DFT results

## tantalum niobium carbide (Ta2NbC3) (space group #164)
PET-OMAD-S (machine-learned potential) results
volume per atom: 11.0 Å³ per atom

## Li4Tl2ICl5 (space group I-42m)
GGA-PBEsol results
mean electronic dielectric constant ε_∞: 3.639
isotropically averaged refractive index n(λ → ∞): 1.907
birefringence (n_e − n_o): -0.063

## Li3SSe3Ta (space group #160), substitutional chlorine on the selenium site (Cl_{Se}), 1 in 12
MACE-MPA-0+D3(BJ) (machine-learned potential) results
ΔE_sub: -0.75 eV

## Al4PAs3 (space group I-42m)
HSE06+SOC results
computed largest spacing between adjacent energy levels near the Fermi level: 1.965 eV
computed energy of the lowest unoccupied state relative to the highest occupied state: 1.965 eV

## Sc2Se3 (space group Fddd), (001) surface, 11.4 Å film
r2SCAN meta-GGA results
computed band gap: 1.49 eV
observed: bulk Sc2Se3 (Fddd): band gap = 2.13 eV

## lanthanum yttrium oxide (La4Y2O9) (space group #1), substitutional sulfur on the oxygen site (S_{O}) (site 8 of 9), 1 in 18
HSE06 hybrid DFT results
average distance from the dopant site to its 4 nearest neighbors: 2.873 Å
change in average atomic volume: 5.992 %

## intermetallic YPt4Ga2Al (space group #166), substitutional silicon on the aluminum site (Si_{Al}), 1 in 4
DFT-LDA results
remark: doubtful: it includes the strain energy of another functional's geometry
ΔE_sub: 0.67 eV

## cesium tin chloride (Cs2SnCl6) (space group #164)
r2SCAN meta-GGA results
E_form: -1.78 eV atom⁻¹

## platinum vanadium selenide (PtV2Se6) (space group #12)
r2SCAN meta-GGA results
density of electronic states g(E) within roughly 0.4 eV on either side of the Fermi level: 0.404 states/eV per atom
spin polarization near E_F: 56.10 %
maximum local spin moment: 1.358 μ_B

## sodium lutetium selenide (NaLuSe2) (space group #166), (11-20) surface plane, 6.0 Å film
r2SCAN meta-GGA results
surface energy γ: 0.90 J m-2

## intermetallic In6GaBi2, slab model of the (001) surface, about 8 Å thick (on the ordered crystal's own axes), with Hg for the outermost In
HSE06 hybrid DFT results
remark: doubtful
density of electronic states g(E) within roughly 0.2 eV on either side of the Fermi level: 0.437 states/eV per atom

## titanium iridium silicide (Ti3Ir2Si3) (space group #63), neutral titanium antisite on the silicon site (Ti_{Si}) (next to 2 Ir and 7 Ti), 48-atom cell, from the pure elements
PET-OMat-S (machine-learned potential) results
E_form: 2.09 eV

## strontium scandium copper telluride (SrScCuTe3) (space group #63), (110) surface plane, 4.0 Å film
HSE06 hybrid DFT results
CBM depth below vacuum: 3.45 eV

## strontium calcium zinc phosphide (SrCaZnP2) (space group #36), (010) surface plane, 8.0 Å film
r2SCAN meta-GGA results
VBM depth below vacuum: 2.51 eV

## TaNi3 (space group R-3m)
rVV10 results
remark: doubtful: it includes the strain energy of another functional's geometry
E_form: -0.29 eV atom⁻¹

## intermetallic Pd5Ni2(100) surface (space group #139), 5.4 Å film
GGA-PBEsol results
remark: doubtful: the cells may differ in a second way, such as a distortion that only some of them made, so their differences needn't come from the stated change
film thickness measured between the outermost atomic centers: 4.641 Å